DFT results

Within r2SCAN+rVV10, OsO4 on α-cristobalite SiO2(101) with 4.9 single silanols per nm² (coverage 0.61 per nm², intact) (remark: this method missed its lab check) is found to have an adsorption energy (negative if bound) of -0.47 eV.
Within r2SCAN, an In atom (neighbours O at 2.12, 2.16, 2.17, 2.25, 2.38 and 2.39 Å; nearest metal Zn at 3.20 Å; 4.92 Å from the defect) at an O vacancy (charge +1; the missing O was bonded to 1 Ga and 3 Zn; nearest metals Zn at 1.8 Å, Zn at 1.9 Å, Zn at 2.6 Å, Ga at 3.0 Å and In at 3.4 Å) in InGaZnO4 in the amorphous state (remark: not checked against measurements; a learned potential made the glass; this method's Ga and In couplings were 30 to 70% too small in two measured radicals; the isotropic part lacks core polarization; this form is never the stable one in HSE06) is found to have a Fermi contact term for ¹¹⁵In of 63.4 MHz, a smallest-magnitude principal value of the ¹¹⁵In hyperfine tensor of 62.9 MHz, an A_mid(¹¹⁵In) (hyperfine principal value of intermediate magnitude) of 63.1 MHz and a ¹¹⁵In A-tensor principal value (largest by absolute value) of 64.2 MHz.